First-principles data

We ran LAK on r²SCAN geometries on an O atom (bonded to 2 Ga and 1 Zn; 2.88 Å from the defect) at interstitial H (charge -1; as H on metal; nearest metals Ga at 1.6 Å, Zn at 2.4 Å, Zn at 2.4 Å, Zn at 2.8 Å and In at 3.0 Å) in amorphous InGaZnO4 of low density (5.24 g/cm³) (remark: such values missed their lab check; a learned potential made the glass; usually not the lowest form at this charge) and found that its ¹⁷O NMR quadrupolar coupling parameter C_Q is 3.75 MHz.